First-principles data

At the hybrid DFT (HSE06) level, MgErCu2 in Fm-3m, no. 225 (remark: not the ground state) shows an average DOS within approximately ±0.2 eV of the Fermi level of 2.038 states/eV per atom, a near-EF spin polarization of -68.95 % and a highest spin magnetic moment among all atomic sites of 2.943 μB.

According to DFT (LDA), ZrMoSe2Te2 in P-3m1, no. 164 (remark: doubtful) has an average DOS within approximately ±0.2 eV of the Fermi level of 0.572 states/eV per atom.

According to r²SCAN+SOC, ordered Nb0.75Ta0.25Mo in P4/mmm, no. 123 has an average DOS within approximately ±0.2 eV of the Fermi level of 0.621 states/eV per atom.

At the TM level, MnCo2 in Fd-3m, no. 227 (cell parameters taken from TiCo2) shows an average DOS within approximately ±0.2 eV of the Fermi level of 0.974 states/eV per atom, a near-EF spin polarization of -68.02 % and a highest spin magnetic moment among all atomic sites of 3.497 μB.

At the DFT-PBEsol level, In3B2As2Sb3 in Cm, no. 8 shows an average DOS within approximately ±0.2 eV of the Fermi level of 0.085 states/eV per atom.

At the DFT (LDA) level, Zr2HfCu3 in P4/mmm, no. 123 shows an average DOS within approximately ±0.2 eV of the Fermi level of 1.350 states/eV per atom.

According to DFT (r2SCAN), LiMgIr4Sn4 in Pmm2 (-0.75% biaxial strain in the (001) plane) has an average DOS within approximately ±0.2 eV of the Fermi level of 0.384 states/eV per atom and a mean in-plane stress σ∥ (positive = tensile) of -1.287 GPa.

At the DFT (LDA) level, Ir2Cu5 in R-3m (on the lattice of Co2Cu5) shows an average DOS within approximately ±0.2 eV of the Fermi level of 0.465 states/eV per atom.

At the rev-vdW-DF2+SOC level, MnFeGe in Pmmn (at 2 GPa) shows an average DOS within approximately ±0.2 eV of the Fermi level of 0.612 states/eV per atom, a highest spin magnetic moment among all atomic sites of 2.793 μB and a maximum magnitude of the site-projected orbital moment of 0.064 μB.

According to DFT (LDA), HfTa2S2Se4 in P3m1, no. 156 has an average DOS within approximately ±0.2 eV of the Fermi level of 0.601 states/eV per atom.

According to DFT (r2SCAN), VMo8 in I4/mmm (+2.4% biaxial strain in the (001) plane, other dimensions held) has an average DOS within approximately ±0.2 eV of the Fermi level of 0.537 states/eV per atom, a ΔE vs. the undeformed cell of 33.15 meV atom⁻¹ and a mean in-plane stress σ∥ (positive = tensile) of 13.57 GPa.

According to SCAN, NiAs-type molybdenum mononitride (external pressure of 1.5 GPa) has an average DOS within approximately ±0.2 eV of the Fermi level of 0.456 states/eV per atom and a mean Fermi velocity ⟨vF⟩ of 7.159 10⁵ m/s.

At the hybrid DFT (HSE06) level, Cr2MoVN4 in P-6m2, no. 187 ((0001) biaxial strain, ε = -1.5%) shows an average DOS within approximately ±0.2 eV of the Fermi level of 0.322 states/eV per atom, a ΔE vs. the undeformed cell of 9.927 meV atom⁻¹ and a mean in-plane stress σ∥ (positive = tensile) of -12.45 GPa.

According to AM05, Nb3Ru in Pm-3n, no. 223 (+1% [111] uniaxial strain) has an average DOS within approximately ±0.2 eV of the Fermi level of 0.727 states/eV per atom.

At the WC level, B2 CoFe (+1.6% [001] uniaxial strain) shows an average DOS within approximately ±0.2 eV of the Fermi level of 0.818 states/eV per atom, a mean Fermi velocity ⟨vF⟩ of 3.653 10⁵ m/s, a near-EF spin polarization of -61.62 % and a highest spin magnetic moment among all atomic sites of 2.737 μB. Measurements on unstrained CoFe (ordered CsCl type, Pm-3m) find an ordered moment of 3.05 μB (for Fe, approximate).

According to DFT (r2SCAN), PtPdCdIn in Pmmm, no. 47 has an average DOS within approximately ±0.2 eV of the Fermi level of 0.370 states/eV per atom.

According to DFT (r2SCAN), MoAs2 (molybdenum diarsenide) in C2/m, no. 12 ((010) biaxial strain, ε = +1%) has an average DOS within approximately ±0.2 eV of the Fermi level of 0.327 states/eV per atom, a ΔE vs. the undeformed cell of 3.352 meV atom⁻¹ and a mean in-plane stress σ∥ (positive = tensile) of 3.246 GPa.

At the DFT-PBEsol level, ordered Au3In0.5Al0.5 in P4/mmm, no. 123 (cell parameters taken from Pt6InAl) shows an average DOS within approximately ±0.2 eV of the Fermi level of 0.292 states/eV per atom.

According to DFT-PBEsol, WPd6Ga in P4/mmm has an average DOS within approximately ±0.2 eV of the Fermi level of 0.695 states/eV per atom.

According to mBEEF, Sr4Ga2Ge2BiAs in Pm, no. 6 has an average DOS within approximately ±0.2 eV of the Fermi level of 0.259 states/eV per atom.

At the MS-PBEl level, FeCu2Ga in P4/mmm shows an average DOS within approximately ±0.2 eV of the Fermi level of 0.495 states/eV per atom, a mean Fermi velocity ⟨vF⟩ of 4.073 10⁵ m/s, a near-EF spin polarization of -26.32 % and a highest spin magnetic moment among all atomic sites of 1.911 μB.

According to DFT (LDA), Pb2FeBiO6 in Fm-3m, no. 225 has an average DOS within approximately ±0.2 eV of the Fermi level of 0.341 states/eV per atom, a near-EF spin polarization of -34.71 % and a highest spin magnetic moment among all atomic sites of 3.215 μB.

At the hybrid DFT (HSE06) level, SrCuGe3 in I4mm, no. 107 (cell parameters taken from SrPdGe3) shows an average DOS within approximately ±0.2 eV of the Fermi level of 0.199 states/eV per atom.

According to DFT (LDA), WRu2Ni in P4/mmm, no. 123 has an average DOS within approximately ±0.2 eV of the Fermi level of 0.590 states/eV per atom and a mean Fermi velocity ⟨vF⟩ of 4.653 10⁵ m/s.